Calculated properties

Calculations on a free-standing Hf0.5Zr0.5O2 slab (parent phase: tetragonal P42/nmc, orientation: (101), cation layers: 6) (indexed on a 3.6 × 3.6 × 5.2 Å cell, Hf and Zr in alternate planes, with 2 H2O taken up on each face, doped with 2 Y for Hf and 1 O vacancy per 45 Å² cell, dopants in the middle layers) with LDA on r²SCAN+rVV10 geometries (remark: not checked against measurements; sensitive to the arrangement of H; its sign can depend on which middle layer the dopants took) yield a change on doping in the vacuum-level step (face with the higher vacuum level before doping minus face with the lower vacuum level before doping) of 0.23 eV.

With PBEsol on r²SCAN+rVV10 geometries, we obtain for a free-standing (101) film of 6 cation layers cut from tetragonal (P42/nmc) ZrO2 (indexed on a 3.6 × 3.6 × 5.2 Å cell, with 2 H2O taken up on each face, doped with 2 N for O and 1 O vacancy per 45 Å² cell, dopants in the outermost cation layer) (remark: not checked against measurements; sensitive to the arrangement of H) a change on doping in the vacuum-level step (face near the dopants minus far face) of -0.27 eV.

Calculations on a free-standing (001) film of 6 cation layers cut from monoclinic (P21/c) Hf0.5Zr0.5O2 (Hf and Zr in alternate planes, 2×1 cell, bare, doped with 1 Ta for Hf and 1 N for O per 53 Å² cell, dopants in the middle layers) with r²SCAN on r²SCAN+rVV10 geometries (remark: not checked against measurements; its sign can depend on which middle layer the dopants took) yield a change on doping in the vacuum-level step (face with the higher vacuum level before doping minus face with the lower vacuum level before doping) of 0.21 eV.

Calculations on a substrate-free HfO2 film with a thickness of 6 cation layers, cut parallel to the (010) plane of the polar Pca21 crystal (2×1 surface cell, polar axis c, bare, 2 Gd on the Hf sublattice and 1 O vacancy per 53 Å² cell, defects in the middle layers) with r²SCAN+rVV10 (remark: not checked against measurements; includes the doped film's leaving its phase; its sign can depend on which middle layer the dopants took) yield a change on doping in the vacuum-level step (face with the higher vacuum level before doping minus face with the lower vacuum level before doping) of -0.36 eV.

Calculations on a vacuum-separated Hf0.5Zr0.5O2 (001) slab containing 6 cation layers and constructed from the monoclinic structure (space group P21/c) (Hf–Zr plane-alternated film, 2×1 periodicity, bare, 2 In_Hf and 1 V_O per cell of area 53 Å², dopants in the middle layers) with LDA on r²SCAN+rVV10 geometries (remark: not checked against measurements; its sign can depend on which middle layer the dopants took) yield a change on doping in the vacuum-level step (face with the higher vacuum level before doping minus face with the lower vacuum level before doping) of -0.30 eV.

Calculations on a free-standing ZrO2 slab (parent phase: tetragonal P42/nmc, orientation: (101), cation layers: 6) (indexed on a 3.6 × 3.6 × 5.2 Å cell, with 2 H2O taken up on each face, doped with 1 Ge for Zr per 45 Å² cell, dopants in the second cation layer) with r²SCAN on r²SCAN+rVV10 geometries (remark: not checked against measurements; sensitive to the arrangement of H) yield a change on doping in the vacuum-level step (face near the dopants minus far face) of 0.25 eV.

Calculations on a substrate-free Hf0.5Zr0.5O2 film with a thickness of 6 cation layers, cut parallel to the (111) plane of the polar Pca21 crystal (polar axis c, Hf and Zr in alternate planes, with 1 × (OH⁻ added on the positive face and H⁺ added on the negative face), doped with 1 Ti for Hf per 45 Å² cell, dopants in the outermost cation layer at the polarization's negative face) with LDA on r²SCAN+rVV10 geometries (remark: not checked against measurements; sensitive to the arrangement of H) yield a change on doping in the vacuum-level step (polarization's positive face minus polarization's negative face) of -0.11 eV.

Calculations on a free-standing (0001) film of 7 cation layers cut from wurtzite (P63mc) ZnO (2×2 cell, with 2 × (OH⁻ added on the positive face and H⁺ added on the negative face), doped with 1 Be for Zn per 36 Å² cell, dopants in the outermost cation layer at the polarization's negative face) with r²SCAN+rVV10 (remark: not checked against measurements; sensitive to the arrangement of H) yield a change on doping in the vacuum-level step (polarization's positive face minus polarization's negative face) of 0.06 eV.

With r²SCAN+rVV10, we obtain for a substrate-free Hf0.5Zr0.5O2 film with a thickness of 6 cation layers, cut parallel to the (001) plane of the polar Pca21 crystal (P ∥ c, Hf/Zr layer-ordered, 1×2 supercell, passivated by 2 OH⁻ on the +P face and 2 H⁺ on the −P face, 2 La_Hf + 1 V_O per 53 Å², dopants in the central layers) (remark: not checked against measurements; includes a rearrangement of a face; sensitive to the arrangement of H; its sign can depend on which middle layer the dopants took) a change on doping in the vacuum-level step (polarization's positive face minus polarization's negative face) of -1.23 eV.

With LDA on r²SCAN+rVV10 geometries, we obtain for a substrate-free ZrO2 film with a thickness of 6 cation layers, cut parallel to the (001) plane of the polar Pca21 crystal (polar c axis, 1×2 cell, 2 OH⁻ on the P+ face and 2 H⁺ on the P− face, 1 Be_Zr + 1 V_O per 53 Å² cell, Be in the outermost cation layer of the P− face) (remark: not checked against measurements; sensitive to the arrangement of H) a change on doping in the vacuum-level step (polarization's positive face minus polarization's negative face) of -0.30 eV.

With r²SCAN+rVV10, we obtain for a substrate-free ZrO2 film with a thickness of 6 cation layers, cut parallel to the (111) plane of the polar Pca21 crystal (polarization along c, 1 OH⁻ added on the face P points toward and 1 H⁺ on the face it points away from, 2 Gd replacing Zr with 1 O vacancy per 46 Å² cell, dopants in the first cation layer of the face P points toward) (remark: not checked against measurements; includes a lasting rearrangement of the host; sensitive to the arrangement of H) a change on doping in the vacuum-level step (polarization's positive face minus polarization's negative face) of -0.79 eV.

Calculations on a vacuum-separated Hf0.5Zr0.5O2 (001) slab containing 6 cation layers and constructed from the monoclinic structure (space group P21/c) (Hf and Zr in alternate planes, 2×1 cell, bare, doped with 1 N for O and 1 F for O per 53 Å² cell, dopants in the middle layers) with PBEsol on r²SCAN+rVV10 geometries (remark: not checked against measurements; its sign can depend on which middle layer the dopants took) yield a change on doping in the vacuum-level step (face with the higher vacuum level before doping minus face with the lower vacuum level before doping) of 0.38 eV.